r2SCAN + SOC predicts that BeCdTe<sub>2</sub> in Pmn2<sub>1</sub> has an energy separation of the spin-split valence bands of 11 meV, a k-linear spin-splitting coefficient of the valence band of 0.54 eV Å, a SOC-induced conduction-band spin splitting of 0.00 meV and a CB spin-splitting coefficient α of 0.18 eV Å.
r2SCAN gives AlW<sub>2</sub>Ge<sub>3</sub> in P4mm a reflectance at a wavelength of 450 nm of 47 %, a reflectance at a wavelength of 550 nm of 48 %, a reflectance at a wavelength of 633 nm of 50 % and a reflectance at a wavelength of 650 nm of 50 %.
r2SCAN+rVV10 gives Fr2LiAmI6 in Fm-3m a calculated direct gap E<sub>g</sub>^dir of 0.20 eV and a calculated energy gap including spin-orbit interaction of 0.12 eV.
r2SCAN predicts that Sn<sub>2</sub>Ag<sub>2</sub>Sr<sub>3</sub> in Pbcm has a n(Ag 4d) per atom summed over filled states of 9.9, a centre of gravity of the occupied Ag 4d states with respect to the Fermi energy of -5.18 eV, a n(Sn 5s) per atom summed over filled states of 1.7, a centre of gravity of the occupied Sn 5s states with respect to the Fermi energy of -7.29 eV, a n(Sn 5p) per atom summed over filled states of 4.1 and a centre of gravity of the occupied Sn 5p states with respect to the Fermi energy of -1.76 eV.